Relaxed structures from a DFT study of these cases:
- C on O's site with added H near the interface of amorphous Al2O3 on β-Ga2O3(-201)
- C on O's site near the interface of amorphous Al2O3 on β-Ga2O3(-201)

They can include metastable forms and reference structures, such as a clean host or a free molecule. Learned potentials proposed many of the starting structures, and made any amorphous part.

A periodic cell (Al48CGa60HO161, charge +1), relaxed in r2SCAN:
271
Lattice="10.5862 0 0 0.3246 10.5813 0 0 0 25.3893" pbc="T T T"
Al 0.472 9.918 0.031
Ga 5.971 8.674 0.124
Ga 3.68 6.652 0.218
Ga 7.832 0.136 0.424
Ga 9.881 2.247 0.353
Ga 1.693 4.231 0.44
O 3.38 4.851 0.824
O 5.448 6.936 0.787
O 7.605 9.07 1.039
O 0.987 2.668 1.086
O 0.402 5.509 1.074
O 4.766 9.95 1.1
O 9.592 0.464 1.184
O 3.883 1.909 1.231
O 6.204 4.012 1.152
O 8.389 6.127 1.158
O 6.651 1.429 1.258
O 2.61 7.688 1.28
O 10.489 8.485 1.308
O 1.85 10.424 1.311
O 8.812 3.38 1.408
Ga 6.457 5.876 2.017
Ga 4.341 3.756 2.082
Ga 2.079 1.597 2.226
Ga 1.039 7.181 2.238
Ga 8.691 8.016 2.182
Ga 3.213 9.272 2.158
Ga 5.066 0.79 2.413
Ga 7.268 2.893 2.475
Ga 9.379 4.941 2.475
Ga 10.84 10.108 2.627
O 4.939 5.303 3.13
O 2.765 3.204 3.167
O 7.122 7.352 3.157
O 3.314 0.385 3.29
O 5.502 2.524 3.327
O 9.89 6.711 3.254
O 7.661 4.634 3.353
O 2.067 6.029 3.425
O 4.284 8.188 3.41
O 1.485 8.829 3.402
O 0.63 1.071 3.491
O 9.258 9.439 3.459
O 6.451 10.256 3.506
O 8.32 1.764 3.601
O 10.516 3.926 3.57
Ga 3.78 6.496 3.941
Ga 5.985 8.533 4
Ga 7.791 0.097 4.148
Ga 10.006 2.26 4.143
Ga 1.655 4.355 4.06
Ga 3.175 0.538 5.141
Ga 9.736 6.891 5.118
Ga 5.361 2.661 5.18
Ga 7.545 4.776 5.197
Ga 1.359 8.971 5.236
O 4.874 0.976 5.715
O 9.246 5.22 5.728
O 0.823 7.3 5.741
O 3.044 9.451 5.74
O 7.053 3.095 5.757
O 4.212 3.853 5.94
O 1.473 4.502 5.925
O 6.394 5.967 5.941
O 3.648 6.62 5.852
O 8.593 8.06 5.947
O 5.851 8.719 5.883
O 7.669 0.267 5.99
O 2.047 1.73 5.963
O 9.853 2.399 5.993
O 10.769 10.179 5.975
Ga 4.834 5.398 6.93
Ga 1.879 6.252 6.929
Ga 7.038 7.494 6.944
Ga 4.077 8.364 6.908
Ga 0.483 1.148 6.975
Ga 8.092 2.035 6.997
Ga 2.66 3.269 6.963
Ga 10.273 4.159 6.974
Ga 9.215 9.597 6.975
Ga 6.237 10.488 6.95
O 5.256 7.147 7.947
O 9.29 0.789 8.002
O 6.538 1.447 8.009
O 0.899 2.922 7.983
O 8.719 3.577 8.019
O 3.077 5.044 7.96
O 0.335 5.677 8.007
O 2.505 7.794 7.952
O 7.443 9.232 7.973
O 4.697 9.898 7.958
O 1.512 0.077 8.2
O 3.704 2.214 8.213
O 5.868 4.346 8.23
O 8.061 6.432 8.227
O 10.228 8.556 8.248
Ga 3.215 0.514 8.728
Ga 5.392 2.658 8.758
Ga 7.566 4.765 8.807
Ga 9.758 6.864 8.79
Ga 1.357 8.977 8.768
Ga 9.157 0.967 9.845
Ga 0.75 3.087 9.832
Ga 2.882 5.216 9.805
Ga 5.11 7.33 9.791
Ga 7.315 9.363 9.817
O 0.261 1.409 10.392
O 2.454 3.525 10.385
O 4.578 5.666 10.363
O 6.808 7.697 10.404
O 8.928 9.915 10.502
O 6.108 10.564 10.522
O 3.056 0.664 10.576
O 8.016 2.185 10.642
O 10.189 4.303 10.615
O 1.76 6.408 10.637
O 3.93 8.486 10.573
O 1.183 9.143 10.63
O 5.326 2.8 10.663
O 7.413 4.889 10.698
O 9.609 7.047 10.662
Ga 6.448 1.445 11.527
Ga 5.576 4.606 11.534
Ga 1.287 0.319 11.608
Ga 3.478 2.427 11.61
Ga 4.569 10.002 11.595
Ga 8.688 3.7 11.673
Ga 0.226 5.832 11.682
Ga 7.863 6.698 11.695
Ga 2.4 7.922 11.652
Ga 10.031 8.807 11.69
O 4.544 1.149 12.631
O 1.953 1.838 12.595
O 4.124 3.987 12.604
O 2.812 9.631 12.645
O 10.633 10.372 12.641
O 6.279 6.06 12.673
O 8.461 8.239 12.671
O 9.746 2.663 12.842
O 1.298 4.753 12.842
O 9.127 5.5 12.775
O 0.645 7.61 12.79
O 5.642 8.905 12.782
O 3.437 6.884 12.921
O 7.104 3.644 13.086
C 7.213 0.8 13.203
H 6.94 4.616 13.197
Ga 0.854 3.058 13.339
Ga 9.139 1 13.386
Ga 2.98 5.183 13.435
Ga 7.31 9.458 13.406
Ga 5.133 7.297 13.454
Al 4.659 1.131 14.383
Al 2.789 9.739 14.412
O 6.511 1.413 14.481
Al 9.23 5.535 14.591
Al 0.562 7.722 14.606
Al 7.123 3.247 14.947
O 4.467 10.099 14.881
O 0.255 6.046 15.114
O 1.378 0.3 15.16
O 0.975 2.965 15.178
O 8.81 3.916 15.162
O 2.976 5.078 15.246
O 2.163 8.273 15.171
O 9.24 1.147 15.252
O 3.715 2.293 15.347
O 5.763 4.449 15.276
O 8.024 6.64 15.309
O 5.341 7.343 15.304
O 7.293 9.413 15.312
O 9.979 8.816 15.451
Al 6.433 6.05 15.924
Al 2.039 1.73 15.968
Al 9.979 2.812 16.088
Al 4.133 3.918 16.113
Al 7.221 0.608 16.151
Al 5.558 9.022 16.162
Al 10.495 10.444 16.228
Al 1.456 5.226 16.436
Al 8.445 8.195 16.36
O 7.337 2.429 16.575
O 5.593 0.169 16.946
Al 2.331 8.376 16.982
O 0.132 1.482 17.177
O 10.633 4.21 17.162
O 3.961 9.072 17.256
O 8.711 10.43 17.303
O 2.702 4.209 17.402
O 6.89 5.289 17.433
O 1.527 6.832 17.354
O 6.757 8.091 17.355
O 1.06 9.56 17.451
O 2.657 1.095 17.553
O 5.069 3.519 17.721
O 9.316 7.168 17.683
Al 4.112 0.152 17.906
Al 6.891 3.417 18.023
Al 1.117 0.519 18.305
Al 8.247 5.892 18.357
Al 0.332 7.391 18.707
Al 3.79 4.119 18.753
O 8.515 4.14 18.806
Al 7.807 0.468 18.934
Al 10.279 4.062 18.873
O 6.693 1.891 19.1
Al 6.647 8.204 19.136
O 10.685 5.715 19.549
O 4.431 0.425 19.643
O 2.111 7.9 19.623
O 4.162 5.556 19.683
O 7.529 6.741 19.729
O 4.94 8.31 19.718
O 7.558 9.566 19.751
O 0.499 2.845 19.851
O 10.313 8.566 19.922
O 1.193 0.171 19.961
O 9.161 0.654 19.96
O 3.497 2.912 20.006
Al 3.608 7.17 20.143
Al 5.263 2.06 20.25
Al 1.959 3.039 20.84
Al 1.255 9.095 20.844
Al 4.45 9.701 20.792
Al 10.556 1.247 20.941
O 5.844 3.706 20.936
Al 9.09 9.554 20.92
Al 5.042 5.281 21.339
Al 0.333 5.784 21.307
Al 8.005 6.462 21.418
O 1.677 4.633 21.67
O 9.25 5.194 21.83
O 4.097 6.842 21.822
O 2.944 9.41 21.756
O 5.449 1.454 21.944
O 8.669 7.995 21.947
O 10.637 10.199 21.944
O 1.58 1.798 21.972
O 0.917 7.288 21.994
O 6.417 6.222 22.077
O 5.57 9.298 22.084
O 9.516 2.182 22.251
O 8.169 10.512 22.337
Al 5.628 3.108 22.75
O 4.301 4.368 22.741
Al 6.182 0.048 22.753
Al 5.495 7.626 22.837
Al 8.906 3.705 22.909
Al 9.277 0.623 23.237
Al 2.667 4.742 23.172
O 7.203 3.684 23.484
Al 3.112 9.395 23.555
Al 1.748 1.703 23.699
Al 0.99 7.35 23.729
Al 8.636 8.268 23.698
O 6.927 7.94 24.001
O 3.066 0.514 24.101
O 2.074 3.393 24.155
O 2.209 6.115 24.213
O 9.879 7.018 24.243
O 4.279 8.151 24.192
O 1.535 8.933 24.257
O 0.246 1.008 24.37
O 5.281 2.394 24.393
O 9.765 4.125 24.416
O 9.424 9.706 24.418
O 6.21 10.481 24.504
O 8.266 1.655 24.678
Al 4.497 0.955 25.146
Al 6.821 2.867 25.146
Al 9.588 5.639 25.301

A periodic cell (Al48CGa60HO161, charge +2, net moment 1 μB), relaxed in r2SCAN:
271
Lattice="10.5862 0 0 0.3246 10.5813 0 0 0 25.3893" pbc="T T T"
Al 0.473 9.918 0.03
Ga 5.973 8.673 0.125
Ga 3.683 6.651 0.215
Ga 7.833 0.135 0.423
Ga 9.884 2.246 0.353
Ga 1.694 4.23 0.439
O 3.381 4.851 0.823
O 5.449 6.937 0.788
O 7.605 9.07 1.041
O 0.988 2.668 1.088
O 6.207 4.011 1.149
O 0.403 5.508 1.075
O 4.768 9.949 1.098
O 9.592 0.464 1.184
O 3.885 1.908 1.228
O 8.39 6.126 1.158
O 6.653 1.428 1.256
O 2.612 7.685 1.279
O 10.489 8.485 1.308
O 1.851 10.423 1.31
O 8.817 3.378 1.409
Ga 6.46 5.875 2.012
Ga 4.344 3.754 2.076
Ga 2.081 1.595 2.223
Ga 1.039 7.178 2.231
Ga 8.693 8.015 2.18
Ga 3.215 9.271 2.151
Ga 5.07 0.788 2.406
Ga 7.271 2.891 2.469
Ga 9.381 4.939 2.471
Ga 10.841 10.106 2.625
O 4.943 5.3 3.128
O 2.769 3.2 3.168
O 7.125 7.35 3.159
O 3.317 0.384 3.288
O 5.506 2.522 3.324
O 9.892 6.708 3.254
O 7.664 4.631 3.351
O 2.064 6.032 3.428
O 4.282 8.192 3.413
O 1.487 8.826 3.4
O 0.632 1.067 3.495
O 9.261 9.436 3.464
O 6.45 10.259 3.51
O 8.317 1.767 3.607
O 10.513 3.928 3.576
Ga 3.782 6.495 3.927
Ga 1.656 4.353 4.049
Ga 5.987 8.533 3.991
Ga 7.793 0.096 4.143
Ga 10.007 2.258 4.136
Ga 3.179 0.536 5.132
Ga 9.739 6.887 5.111
Ga 5.366 2.657 5.169
Ga 7.549 4.772 5.189
Ga 1.363 8.969 5.228
O 4.872 0.979 5.727
O 9.243 5.222 5.741
O 7.051 3.098 5.77
O 3.651 6.621 5.846
O 0.82 7.304 5.753
O 3.041 9.457 5.752
O 4.218 3.848 5.938
O 1.474 4.499 5.92
O 6.4 5.965 5.937
O 5.855 8.722 5.881
O 7.671 0.266 5.991
O 2.05 1.725 5.962
O 9.852 2.396 5.993
O 8.601 8.054 5.953
O 10.775 10.173 5.982
Ga 2.661 3.268 6.945
Ga 4.838 5.398 6.911
Ga 1.886 6.246 6.915
Ga 7.042 7.491 6.932
Ga 4.085 8.362 6.895
Ga 6.241 10.485 6.943
Ga 0.487 1.145 6.964
Ga 8.095 2.031 6.992
Ga 10.277 4.152 6.966
Ga 9.218 9.593 6.967
O 3.081 5.04 7.947
O 5.265 7.148 7.937
O 9.29 0.784 8.005
O 6.544 1.442 8.023
O 0.899 2.916 7.979
O 8.728 3.566 8.036
O 0.347 5.663 8.017
O 2.519 7.782 7.96
O 7.449 9.231 7.974
O 4.708 9.891 7.971
O 1.507 0.082 8.211
O 3.694 2.219 8.213
O 5.867 4.359 8.23
O 8.057 6.434 8.238
O 10.226 8.556 8.26
Ga 3.217 0.514 8.708
Ga 5.386 2.667 8.721
Ga 1.364 8.971 8.744
Ga 7.569 4.761 8.795
Ga 9.764 6.856 8.769
Ga 9.165 0.954 9.839
Ga 0.749 3.08 9.818
Ga 2.876 5.22 9.779
Ga 5.12 7.337 9.77
Ga 7.333 9.355 9.81
O 4.567 5.682 10.35
O 0.259 1.408 10.41
O 2.446 3.533 10.381
O 6.812 7.7 10.416
O 8.939 9.906 10.515
O 3.072 0.665 10.568
O 5.318 2.816 10.641
O 1.767 6.4 10.646
O 3.962 8.484 10.599
O 1.202 9.133 10.619
O 6.145 10.557 10.56
O 8.034 2.16 10.69
O 10.195 4.274 10.651
O 7.411 4.873 10.702
O 9.616 7.026 10.655
Ga 6.43 1.488 11.487
Ga 5.557 4.629 11.509
Ga 1.316 0.307 11.575
Ga 3.469 2.439 11.591
Ga 2.419 7.912 11.648
Ga 10.064 8.767 11.642
Ga 4.585 10.007 11.595
Ga 8.688 3.697 11.693
Ga 0.238 5.818 11.684
Ga 7.869 6.674 11.673
O 4.55 1.159 12.622
O 1.95 1.832 12.587
O 4.125 3.992 12.594
O 2.824 9.632 12.638
O 10.649 10.325 12.63
O 6.281 6.064 12.665
O 8.505 8.214 12.669
O 9.125 5.481 12.78
O 0.658 7.598 12.787
O 5.702 8.946 12.813
O 9.7 2.608 12.884
O 1.293 4.737 12.852
O 3.453 6.89 12.925
O 7.102 3.639 13.124
C 7.121 0.854 13.235
H 6.907 4.611 13.195
Ga 0.836 3.043 13.328
Ga 9.212 0.916 13.416
Ga 2.979 5.185 13.432
Ga 5.147 7.314 13.449
Ga 7.387 9.38 13.459
Al 4.609 1.141 14.374
O 6.499 1.363 14.431
Al 2.766 9.743 14.405
Al 9.227 5.555 14.597
Al 0.558 7.728 14.606
O 4.441 10.112 14.874
Al 7.12 3.332 14.98
O 1.356 0.318 15.129
O 0.251 6.056 15.117
O 9.138 1.079 15.245
O 0.952 2.956 15.168
O 8.818 3.939 15.197
O 2.964 5.09 15.241
O 2.15 8.286 15.178
O 3.706 2.318 15.338
O 5.749 4.502 15.289
O 8.013 6.658 15.308
O 5.332 7.376 15.299
O 7.303 9.428 15.318
O 9.963 8.812 15.456
Al 2.035 1.73 15.941
Al 6.421 6.101 15.964
Al 9.998 2.868 16.122
Al 4.124 3.946 16.125
Al 7.226 0.608 16.163
Al 5.528 9.039 16.169
Al 10.439 10.431 16.274
Al 1.467 5.26 16.447
Al 8.449 8.181 16.388
O 7.286 2.429 16.541
O 5.576 0.18 16.924
Al 2.313 8.404 16.996
O 0.066 1.489 17.166
O 10.662 4.23 17.176
O 6.742 8.08 17.346
O 3.944 9.098 17.255
O 8.7 10.418 17.322
O 2.715 4.248 17.407
O 6.899 5.286 17.44
O 1.514 6.857 17.356
O 2.628 1.12 17.539
O 1.044 9.594 17.45
O 5.065 3.522 17.72
O 9.312 7.16 17.693
Al 4.093 0.179 17.903
Al 6.881 3.413 18.026
Al 1.087 0.558 18.313
Al 8.256 5.877 18.376
Al 0.335 7.385 18.73
Al 3.795 4.13 18.764
O 8.527 4.116 18.785
Al 10.291 4.06 18.886
Al 7.804 0.464 18.959
O 6.692 1.885 19.087
Al 6.641 8.195 19.143
O 4.426 0.433 19.634
O 10.677 5.713 19.559
O 2.106 7.899 19.618
O 4.168 5.566 19.684
O 7.527 6.733 19.734
O 4.934 8.315 19.711
O 0.517 2.829 19.834
O 7.556 9.557 19.753
O 10.311 8.568 19.924
O 1.196 0.172 19.958
O 9.17 0.653 19.959
O 3.499 2.912 20.002
Al 5.26 2.064 20.25
Al 3.604 7.176 20.152
Al 1.965 3.035 20.845
Al 1.256 9.097 20.848
Al 4.451 9.708 20.79
O 5.846 3.708 20.923
Al 9.093 9.547 20.933
Al 10.563 1.24 20.954
Al 5.044 5.284 21.34
Al 0.33 5.781 21.32
Al 8.004 6.46 21.429
O 1.676 4.629 21.668
O 9.247 5.189 21.83
O 4.096 6.843 21.825
O 2.945 9.408 21.751
O 5.452 1.453 21.937
O 10.64 10.195 21.945
O 1.581 1.794 21.973
O 0.92 7.288 21.993
O 8.672 7.992 21.951
O 6.415 6.222 22.081
O 5.572 9.298 22.078
O 9.52 2.18 22.248
O 8.171 10.515 22.33
Al 5.628 3.106 22.748
O 4.299 4.361 22.73
Al 6.184 0.047 22.752
Al 5.494 7.628 22.84
Al 8.906 3.7 22.912
Al 9.275 0.625 23.242
Al 2.669 4.739 23.172
O 7.203 3.682 23.479
Al 3.113 9.395 23.554
Al 1.749 1.702 23.701
Al 0.993 7.349 23.73
Al 8.638 8.263 23.706
O 6.928 7.94 24.002
O 3.067 0.513 24.098
O 2.075 3.392 24.154
O 2.212 6.114 24.211
O 9.882 7.014 24.242
O 4.28 8.152 24.191
O 1.536 8.933 24.256
O 0.246 1.008 24.37
O 5.281 2.392 24.388
O 9.767 4.122 24.416
O 9.424 9.706 24.417
O 6.212 10.481 24.502
O 8.268 1.655 24.674
Al 4.498 0.954 25.143
Al 6.821 2.865 25.142
Al 9.589 5.636 25.3

A periodic cell (Al48CGa60HO161, charge +3, net moment 2 μB), relaxed in r2SCAN:
271
Lattice="10.5862 0 0 0.3246 10.5813 0 0 0 25.3893" pbc="T T T"
Al 0.46 9.918 0.037
Ga 5.956 8.675 0.134
Ga 3.67 6.656 0.226
Ga 7.815 0.141 0.43
Ga 9.871 2.246 0.358
Ga 1.688 4.223 0.461
O 3.375 4.854 0.809
O 5.437 6.94 0.784
O 7.605 9.062 1.02
O 0.981 2.653 1.075
O 6.193 4.016 1.149
O 0.398 5.501 1.071
O 4.758 9.957 1.095
O 9.579 0.464 1.171
O 6.644 1.439 1.244
O 3.877 1.914 1.231
O 8.383 6.125 1.153
O 2.595 7.697 1.27
O 10.48 8.487 1.298
O 1.839 10.426 1.305
O 8.796 3.387 1.388
Ga 6.449 5.878 2.014
Ga 4.335 3.76 2.078
Ga 2.071 1.596 2.231
Ga 1.03 7.185 2.236
Ga 8.684 8.017 2.183
Ga 3.202 9.275 2.158
Ga 5.055 0.795 2.417
Ga 7.26 2.898 2.474
Ga 9.368 4.945 2.477
Ga 10.831 10.111 2.628
O 4.931 5.306 3.122
O 7.114 7.355 3.148
O 2.753 3.212 3.152
O 3.306 0.386 3.289
O 5.498 2.524 3.324
O 9.885 6.713 3.25
O 7.655 4.633 3.35
O 2.059 6.035 3.42
O 4.276 8.193 3.405
O 1.478 8.831 3.397
O 0.62 1.072 3.489
O 9.25 9.442 3.453
O 6.447 10.258 3.497
O 8.313 1.767 3.593
O 10.506 3.926 3.563
Ga 3.774 6.498 3.932
Ga 1.645 4.359 4.05
Ga 5.979 8.536 3.992
Ga 7.784 0.101 4.144
Ga 9.998 2.261 4.141
Ga 3.178 0.534 5.139
Ga 9.739 6.886 5.114
Ga 5.366 2.655 5.174
Ga 7.547 4.77 5.194
Ga 1.361 8.967 5.229
O 4.874 0.975 5.721
O 9.245 5.218 5.735
O 0.821 7.301 5.748
O 3.041 9.452 5.748
O 7.052 3.094 5.765
O 3.649 6.62 5.845
O 4.216 3.848 5.934
O 1.47 4.499 5.917
O 6.398 5.966 5.932
O 8.599 8.054 5.948
O 5.853 8.722 5.879
O 7.67 0.266 5.99
O 2.047 1.725 5.957
O 9.85 2.396 5.993
O 10.772 10.173 5.978
Ga 2.66 3.267 6.941
Ga 4.837 5.397 6.909
Ga 1.885 6.246 6.917
Ga 7.041 7.49 6.929
Ga 4.083 8.362 6.897
Ga 6.241 10.484 6.946
Ga 0.485 1.144 6.962
Ga 8.094 2.03 6.995
Ga 10.275 4.152 6.968
Ga 9.217 9.592 6.965
O 3.081 5.037 7.944
O 5.266 7.147 7.935
O 9.291 0.783 8.005
O 6.543 1.441 8.022
O 0.899 2.914 7.977
O 8.727 3.565 8.036
O 0.346 5.662 8.016
O 2.519 7.781 7.959
O 7.45 9.229 7.973
O 4.706 9.891 7.969
O 1.506 0.082 8.21
O 3.693 2.22 8.21
O 5.867 4.359 8.228
O 8.056 6.434 8.237
O 10.225 8.557 8.259
Ga 3.216 0.514 8.705
Ga 5.385 2.667 8.716
Ga 1.363 8.97 8.741
Ga 7.569 4.76 8.794
Ga 9.764 6.855 8.766
Ga 9.173 0.948 9.838
Ga 0.755 3.075 9.816
Ga 2.883 5.213 9.776
Ga 5.129 7.332 9.767
Ga 7.343 9.348 9.808
O 0.264 1.405 10.417
O 2.45 3.528 10.387
O 4.572 5.679 10.351
O 6.818 7.696 10.423
O 8.947 9.902 10.521
O 3.077 0.663 10.567
O 5.324 2.813 10.638
O 1.776 6.391 10.646
O 3.972 8.479 10.599
O 1.211 9.128 10.618
O 6.154 10.55 10.559
O 8.045 2.153 10.696
O 10.204 4.264 10.657
O 7.418 4.868 10.705
O 9.623 7.019 10.654
Ga 6.436 1.485 11.479
Ga 5.564 4.625 11.503
Ga 1.326 0.301 11.571
Ga 3.475 2.434 11.588
Ga 2.43 7.905 11.64
Ga 10.074 8.759 11.636
Ga 4.594 10.002 11.585
Ga 8.695 3.69 11.695
Ga 0.247 5.809 11.678
Ga 7.88 6.666 11.671
O 4.563 1.155 12.615
O 1.964 1.819 12.605
O 4.139 3.983 12.597
O 2.836 9.63 12.636
O 10.665 10.313 12.638
O 6.292 6.056 12.671
O 8.518 8.204 12.672
O 9.138 5.476 12.785
O 0.671 7.588 12.78
O 5.704 8.949 12.823
O 9.706 2.603 12.897
O 1.3 4.734 12.861
O 3.461 6.887 12.927
O 7.121 3.634 13.136
C 7.131 0.851 13.227
H 6.912 4.605 13.199
Ga 0.843 3.037 13.323
Ga 9.215 0.906 13.402
Ga 2.992 5.179 13.424
Ga 5.158 7.308 13.443
Ga 7.397 9.374 13.446
Al 4.63 1.143 14.361
O 6.517 1.359 14.433
Al 2.781 9.741 14.396
Al 9.247 5.549 14.597
Al 0.577 7.714 14.588
O 4.448 10.127 14.889
Al 7.145 3.323 14.983
O 0.272 6.05 15.127
O 1.353 0.293 15.161
O 9.136 1.042 15.243
O 0.966 2.94 15.173
O 8.841 3.934 15.212
O 2.985 5.083 15.238
O 2.17 8.278 15.164
O 3.729 2.312 15.338
O 5.772 4.489 15.303
O 8.039 6.653 15.323
O 5.354 7.373 15.298
O 7.325 9.421 15.312
O 9.996 8.801 15.453
Al 2.067 1.729 15.926
Al 6.441 6.096 15.96
Al 7.279 0.599 16.134
Al 10.02 2.869 16.137
Al 4.147 3.94 16.121
Al 5.557 9.034 16.163
Al 10.509 10.421 16.224
Al 1.495 5.252 16.436
Al 8.473 8.19 16.384
O 7.318 2.42 16.553
O 5.623 0.17 16.943
Al 2.346 8.392 16.964
O 0.067 1.471 17.176
O 10.692 4.227 17.19
O 3.966 9.094 17.252
O 8.713 10.381 17.328
O 2.74 4.234 17.399
O 6.908 5.29 17.447
O 1.56 6.848 17.362
O 6.758 8.078 17.352
O 2.649 1.113 17.53
O 1.065 9.562 17.467
O 5.088 3.499 17.743
O 9.338 7.177 17.703
Al 4.122 0.176 17.887
Al 6.906 3.417 18.027
Al 1.118 0.547 18.288
Al 8.267 5.891 18.375
Al 0.365 7.396 18.701
Al 3.806 4.126 18.763
O 8.539 4.129 18.792
Al 7.748 0.407 18.908
Al 10.301 4.082 18.894
O 6.728 1.874 19.114
Al 6.62 8.179 19.142
O 4.43 0.438 19.625
O 10.673 5.748 19.566
O 4.145 5.573 19.682
O 7.532 6.739 19.739
O 2.054 7.907 19.652
O 4.911 8.315 19.709
O 7.539 9.541 19.774
O 1.133 0.192 19.949
O 0.503 2.852 19.866
O 10.263 8.629 19.919
O 9.149 0.643 19.961
O 3.488 2.916 20.007
Al 3.575 7.18 20.153
Al 5.254 2.073 20.25
Al 4.453 9.715 20.787
Al 1.966 3.067 20.86
O 5.836 3.715 20.915
Al 1.251 9.115 20.894
Al 10.598 1.269 20.992
Al 9.022 9.531 21.007
Al 5.023 5.289 21.336
Al 0.317 5.794 21.329
Al 7.981 6.456 21.436
O 1.666 4.658 21.68
O 2.934 9.44 21.747
O 9.235 5.197 21.829
O 4.07 6.852 21.824
O 5.429 1.46 21.935
O 10.614 10.21 21.941
O 1.571 1.812 21.983
O 0.869 7.337 21.979
O 8.653 7.991 21.976
O 6.389 6.229 22.075
O 5.568 9.302 22.074
O 9.488 2.178 22.211
O 8.147 10.554 22.31
O 4.282 4.362 22.722
Al 6.157 0.061 22.761
Al 5.612 3.112 22.753
Al 5.472 7.633 22.846
Al 8.884 3.709 22.908
Al 2.662 4.755 23.188
Al 9.252 0.632 23.264
O 7.188 3.687 23.474
Al 3.105 9.41 23.564
Al 1.744 1.715 23.723
Al 0.977 7.365 23.734
Al 8.62 8.233 23.753
O 6.906 7.933 24.003
O 3.061 0.526 24.101
O 2.064 3.406 24.159
O 2.202 6.142 24.194
O 9.873 6.997 24.243
O 4.267 8.167 24.188
O 1.518 8.952 24.24
O 0.227 1.017 24.353
O 5.273 2.393 24.387
O 9.761 4.112 24.399
O 9.407 9.701 24.399
O 6.204 10.482 24.503
O 8.258 1.651 24.655
Al 4.492 0.958 25.157
Al 6.81 2.87 25.152
Al 9.584 5.615 25.307
